compound; space group; theory; volume [Å³/atom]
triclinic Ag2Zn2AlGaTe6; No. 1; DFT-HSE06; 30.3